Computed values

According to PBEsol (partly with r2SCAN force constants) + T-matrix and Boltzmann transport, an iron interstitial defect in β-Si₃N₄ (isotropic average, +1 charge state, 3 unpaired spins, electron-phonon scattering not included) (remark: the same calculation in r2SCAN missed its lab check on dopants that give free carriers; the defect's scattering is probably a little low; leaves out scattering by the defect's spin or reorientation; this method makes the pure crystal's conductivity far too high) has a kL (300 K, defect conc. 1e17 cm⁻³) of 163 W/(m K), a κ_lat(300 K) at a defect concentration of 1×10¹⁸ cm⁻³ of 161 W/(m K), a phononic thermal conductivity at 300 K with 1 × 10¹⁹ defects per cubic centimetre of 150 W/(m K), a phonon thermal conductivity at 300 K and a defect density of 1 × 10²⁰ cm⁻³ of 115 W/(m K) and a κph (T = 300 K, n_def = 1 × 10²¹ cm⁻³) of 49.8 W/(m K).
At the PBEsol (partly with r2SCAN force constants) + T-matrix and Boltzmann transport level, a scandium-for-zinc substitution in GaInZnO₄ (space group R3m) (ordered cell, q = +1, no phonon-electron scattering, isotropic average) (remark: the same calculation in r2SCAN missed its lab check on dopants that give free carriers; the defect's scattering is probably a little low; the real, disordered material conducts heat much less well) shows a kL (300 K, defect conc. 1e17 cm⁻³) of 23.2 W/(m K), a κ_lat(300 K) at a defect concentration of 1×10¹⁸ cm⁻³ of 23.2 W/(m K), a phononic thermal conductivity at 300 K with 1 × 10¹⁹ defects per cubic centimetre of 23.1 W/(m K), a phonon thermal conductivity at 300 K and a defect density of 1 × 10²⁰ cm⁻³ of 22.2 W/(m K) and a κph (T = 300 K, n_def = 1 × 10²¹ cm⁻³) of 17.8 W/(m K).
According to r2SCAN + T-matrix and Boltzmann transport, an arsenic-for-nitrogen substitution in c-BN (defects of charge +2, ignoring scattering from mobile carriers) (remark: this method missed its lab check on dopants that give free carriers; the defect's scattering is probably a little low; rough, as its electronic state depends on the k-points; the force constants are rough) has a kL (300 K, defect conc. 1e17 cm⁻³) of 807 W/(m K), a κ_lat(300 K) at a defect concentration of 1×10¹⁸ cm⁻³ of 757 W/(m K), a phononic thermal conductivity at 300 K with 1 × 10¹⁹ defects per cubic centimetre of 551 W/(m K) and a phonon thermal conductivity at 300 K and a defect density of 1 × 10²⁰ cm⁻³ of 227 W/(m K).
According to PBEsol (partly with r2SCAN force constants) + T-matrix and Boltzmann transport, substitutional bismuth in Ge (defects of charge +1, ignoring scattering from mobile carriers) (remark: the same calculation in r2SCAN missed its lab check on dopants that give free carriers; the host's gap nearly or wholly closes in this functional) has a kL (300 K, defect conc. 1e17 cm⁻³) of 49.8 W/(m K), a κ_lat(300 K) at a defect concentration of 1×10¹⁸ cm⁻³ of 49.1 W/(m K), a phononic thermal conductivity at 300 K with 1 × 10¹⁹ defects per cubic centimetre of 44.7 W/(m K), a phonon thermal conductivity at 300 K and a defect density of 1 × 10²⁰ cm⁻³ of 31.1 W/(m K) and a κph (T = 300 K, n_def = 1 × 10²¹ cm⁻³) of 13.6 W/(m K).
According to r2SCAN + T-matrix and Boltzmann transport, Co on C's site in 4H-SiC (space group P63mc) (4H polytype, quasi-cubic (k) C site, charge -1, Co relaxed off the site, like an interstitial beside a vacancy, no free-carrier scattering, 1e20 defects/cm³, averaged over directions) (remark: this method missed its lab check on dopants that give free carriers) has a κ_lat at 300 K with the defects modeled as pure mass disorder of 228 W/(m K).
According to PBEsol (partly with r2SCAN force constants) + T-matrix and Boltzmann transport, a magnesium-for-silicon substitution in zincblende Ge₀.₅Si₀.₅ (space group F4̄3m) (ordered model, q = -2, n_def = 1×10²⁰ cm⁻³, without phonon-carrier scattering) (remark: the same calculation in r2SCAN missed its lab check on dopants that give free carriers; the change in the bonds probably reaches beyond the atoms calculated; the real, disordered material conducts heat much less well) has a phonon thermal conductivity kph at 300 K for a Casimir length of 20 nm of 6.78 W/(m K), a phonon thermal conductivity kph at 300 K for a Casimir length of 100 nm of 13.2 W/(m K) and a phonon thermal conductivity kph at 300 K for a Casimir length of 1000 nm of 23.1 W/(m K).
At the r2SCAN + T-matrix and Boltzmann transport level, a carbon-for-beryllium substitution in wurtzite BeO (space group P6₃mc) (q = +2, without phonon-carrier scattering, orientational average) (remark: this method missed its lab check on dopants that give free carriers; the defect's scattering is probably a little low) shows a kL (300 K, defect conc. 1e17 cm⁻³) of 353 W/(m K), a κ_lat(300 K) at a defect concentration of 1×10¹⁸ cm⁻³ of 347 W/(m K), a phononic thermal conductivity at 300 K with 1 × 10¹⁹ defects per cubic centimetre of 304 W/(m K), a phonon thermal conductivity at 300 K and a defect density of 1 × 10²⁰ cm⁻³ of 176 W/(m K) and a κph (T = 300 K, n_def = 1 × 10²¹ cm⁻³) of 85.9 W/(m K).
At the r2SCAN + T-matrix and Boltzmann transport level, a copper-for-indium substitution in bixbyite In₂O₃ (space group Ia3̄) (In(S₆) site, q = +2, without phonon-carrier scattering, n_def = 1e20 cm⁻³) (remark: this method missed its lab check on dopants that give free carriers; the defect's scattering is probably a little low; sensitive to a small gap between the defect's levels) shows a κ_lat at 300 K with the defect modeled as a pure force-constant perturbation of 12.2 W/(m K).
At the HSE06 (partly with r2SCAN force constants) + T-matrix and Boltzmann transport level, substitutional tantalum in Si (zero net charge, N↑ − N↓ = 1) (remark: the same calculation in r2SCAN missed its lab check; leaves out scattering by the defect's spin or reorientation; rough, as it's largely extrapolated to long waves; rough, as its electronic state depends on the k-points) shows a κph (T = 300 K, n_def = 1 × 10²¹ cm⁻³) of 15.3 W/(m K).
At the r2SCAN + T-matrix and Boltzmann transport level, a zirconium-for-aluminum substitution in AlN (neutral spin-1/2 center, direction-averaged) (remark: this method missed its lab check; leaves out scattering by the defect's spin or reorientation; the change in the bonds probably reaches beyond the atoms calculated; the force constants are rough) shows a kL (300 K, defect conc. 1e17 cm⁻³) of 340 W/(m K), a κ_lat(300 K) at a defect concentration of 1×10¹⁸ cm⁻³ of 315 W/(m K), a phononic thermal conductivity at 300 K with 1 × 10¹⁹ defects per cubic centimetre of 227 W/(m K), a phonon thermal conductivity at 300 K and a defect density of 1 × 10²⁰ cm⁻³ of 89.3 W/(m K) and a κph (T = 300 K, n_def = 1 × 10²¹ cm⁻³) of 22.4 W/(m K).
At the r2SCAN + T-matrix and Boltzmann transport level, a bismuth-for-arsenic substitution in GaAs (charge q = 0, n_def = 1×10²⁰ cm⁻³) (remark: this method missed its lab check) shows a κ_lat at 300 K with the defects modeled as pure mass disorder of 26.1 W/(m K) and a κ_lat at 300 K with the defect modeled as a pure force-constant perturbation of 36.3 W/(m K).
At the r2SCAN + T-matrix and Boltzmann transport level, a tungsten-for-tin substitution in tetragonal rutile SnO₂ (q = +2, without phonon-carrier scattering, orientational average) (remark: this method missed its lab check on dopants that give free carriers; the defect's scattering is probably a little low; the change in the bonds probably reaches beyond the atoms calculated) shows a kL (300 K, defect conc. 1e17 cm⁻³) of 47.1 W/(m K), a κ_lat(300 K) at a defect concentration of 1×10¹⁸ cm⁻³ of 46.8 W/(m K), a phononic thermal conductivity at 300 K with 1 × 10¹⁹ defects per cubic centimetre of 44.5 W/(m K), a phonon thermal conductivity at 300 K and a defect density of 1 × 10²⁰ cm⁻³ of 32.6 W/(m K) and a κph (T = 300 K, n_def = 1 × 10²¹ cm⁻³) of 15.0 W/(m K).
According to HSE06 (partly with r2SCAN force constants) + T-matrix and Boltzmann transport, interstitial Cr in cubic BAs (space group F-43m) (neutral, 1e20 defects/cm³) (remark: the same calculation in r2SCAN missed its lab check; from a small supercell, whose images affect the defect strongly) has a phonon thermal conductivity kph at 300 K for a Casimir length of 20 nm of 15.5 W/(m K), a phonon thermal conductivity kph at 300 K for a Casimir length of 100 nm of 33.8 W/(m K) and a phonon thermal conductivity kph at 300 K for a Casimir length of 1000 nm of 61.5 W/(m K).
According to PBEsol (partly with r2SCAN force constants) + T-matrix and Boltzmann transport, Ca on Mg's site in MgO (space group Fm-3m) (neutral, 1e20 defects/cm³) (remark: the same calculation in r2SCAN missed its lab check) has a κ_lat at 300 K with the defects modeled as pure mass disorder of 50.6 W/(m K) and a κ_lat at 300 K with the defect modeled as a pure force-constant perturbation of 49.4 W/(m K).
At the HSE06 (partly with r2SCAN force constants) + T-matrix and Boltzmann transport level, a titanium-for-aluminum substitution in AlAs (charge +1, defect conc. 1E20 cm-3, w/o free-carrier scattering) (remark: the same calculation in r2SCAN missed its lab check on dopants that give free carriers; the defect's scattering is probably a little low) shows a phonon thermal conductivity kph at 300 K for a Casimir length of 20 nm of 7.40 W/(m K), a phonon thermal conductivity kph at 300 K for a Casimir length of 100 nm of 16.1 W/(m K) and a phonon thermal conductivity kph at 300 K for a Casimir length of 1000 nm of 29.9 W/(m K).
According to PBEsol (partly with r2SCAN force constants) + T-matrix and Boltzmann transport, a germanium-for-gallium substitution in GaSb (charge +1, defect conc. 1E20 cm-3, w/o free-carrier scattering) (remark: the same calculation in r2SCAN missed its lab check on dopants that give free carriers; the defect's scattering is probably a little low; the change in the bonds probably reaches beyond the atoms calculated; the host's gap nearly or wholly closes in this functional) has a κ_lat at 300 K with the defect modeled as a pure force-constant perturbation of 28.0 W/(m K).
At the r2SCAN + T-matrix and Boltzmann transport level, a silver-for-indium substitution in InP (charge -2, defect conc. 1E20 cm-3, w/o free-carrier scattering) (remark: this method missed its lab check on dopants that give free carriers; the defect's scattering is probably a little low; the change in the bonds probably reaches beyond the atoms calculated) shows a phonon thermal conductivity kph at 300 K for a Casimir length of 20 nm of 3.77 W/(m K), a phonon thermal conductivity kph at 300 K for a Casimir length of 100 nm of 8.55 W/(m K) and a phonon thermal conductivity kph at 300 K for a Casimir length of 1000 nm of 18.1 W/(m K).
At the HSE06 (partly with r2SCAN force constants) + T-matrix and Boltzmann transport level, a sulfur-for-oxygen substitution in rutile GeO₂ (space group P4₂/mnm) (charge q = 0, n_def = 1×10²⁰ cm⁻³) (remark: the same calculation in r2SCAN missed its lab check) shows a 300 K lattice thermal conductivity k⊥c of 33.8 W/(m K) and a κL ∥ c at 300 K of 57.4 W/(m K).
According to HSE06 (partly with r2SCAN force constants) + T-matrix and Boltzmann transport, a molybdenum-for-gallium substitution in GaP (charge -1, defect conc. 1E20 cm-3, w/o free-carrier scattering) (remark: the same calculation in r2SCAN missed its lab check on dopants that give free carriers; the defect's scattering is probably a little low; from a small supercell, whose images affect the defect strongly) has a κ_lat at 300 K with the defect modeled as a pure force-constant perturbation of 86.9 W/(m K).
According to HSE06 (partly with r2SCAN force constants) + T-matrix and Boltzmann transport, a silicon-for-oxygen substitution in α-Al₂O₃ (space group R3̄c) (1×10²⁰ cm⁻³ defects in the +4 charge state, Si displaced on relaxation into an interstitial–vacancy-like pair, without phonon–carrier scattering) (remark: the same calculation in r2SCAN missed its lab check on dopants that give free carriers; the defect's scattering is probably a little low) has a 300 K lattice thermal conductivity k⊥c of 23.7 W/(m K) and a κL ∥ c at 300 K of 24.6 W/(m K).
According to PBEsol (partly with r2SCAN force constants) + T-matrix and Boltzmann transport, a silicon-for-antimony substitution in AlSb (defects of charge -1, ignoring scattering from mobile carriers) (remark: the same calculation in r2SCAN missed its lab check on dopants that give free carriers; the defect's scattering is probably a little low) has a kL (300 K, defect conc. 1e17 cm⁻³) of 40.7 W/(m K), a κ_lat(300 K) at a defect concentration of 1×10¹⁸ cm⁻³ of 40.3 W/(m K), a phononic thermal conductivity at 300 K with 1 × 10¹⁹ defects per cubic centimetre of 37.6 W/(m K), a phonon thermal conductivity at 300 K and a defect density of 1 × 10²⁰ cm⁻³ of 26.6 W/(m K) and a κph (T = 300 K, n_def = 1 × 10²¹ cm⁻³) of 11.2 W/(m K).
According to PBEsol (partly with r2SCAN force constants) + T-matrix and Boltzmann transport, Sc on Zn's site in wurtzite ZnO (space group P63mc) (charge +1, no free-carrier scattering, 1e20 defects/cm³) (remark: the same calculation in r2SCAN missed its lab check on dopants that give free carriers; the defect's scattering is probably a little low) has a 300 K lattice thermal conductivity k⊥c of 40.4 W/(m K) and a κL ∥ c at 300 K of 41.0 W/(m K).
At the PBEsol (partly with r2SCAN force constants) + T-matrix and Boltzmann transport level, an oxygen interstitial defect in GaN (1 × 10²⁰ cm⁻³ defects in the +1 charge state, 1 unpaired electron each, excluding scattering by free carriers) (remark: the same calculation in r2SCAN missed its lab check on dopants that give free carriers; the defect's scattering is probably a little low; leaves out scattering by the defect's spin or reorientation; from a small supercell, whose images affect the defect strongly) shows a 300 K lattice thermal conductivity k⊥c of 123 W/(m K) and a κL ∥ c at 300 K of 117 W/(m K).
According to HSE06 (partly with r2SCAN force constants) + T-matrix and Boltzmann transport, an aluminum interstitial defect in C (space group Fd3̄m) (1 × 10²⁰ cm⁻³ defects in the +2 charge state, 1 unpaired electron each, excluding scattering by free carriers) (remark: the same calculation in r2SCAN missed its lab check on dopants that give free carriers; leaves out scattering by the defect's spin or reorientation; from a small supercell, whose images affect the defect strongly) has a phonon thermal conductivity kph at 300 K for a Casimir length of 20 nm of 57.5 W/(m K), a phonon thermal conductivity kph at 300 K for a Casimir length of 100 nm of 135 W/(m K) and a phonon thermal conductivity kph at 300 K for a Casimir length of 1000 nm of 260 W/(m K).
At the r2SCAN + T-matrix and Boltzmann transport level, a carbon-for-zirconium substitution in monoclinic ZrO₂ (space group P2₁/c) (neutral, C relaxed off the site, like an interstitial beside a vacancy, 1e20 defects/cm³, axes a < b < c) (remark: this method missed its lab check; the host's anharmonic force constants fit less well than usual) shows a lattice thermal conductivity along the a axis at 300 K of 8.01 W/(m K), a lattice thermal conductivity along the b axis at 300 K of 9.07 W/(m K) and a lattice thermal conductivity perpendicular to the ab plane at 300 K of 7.23 W/(m K).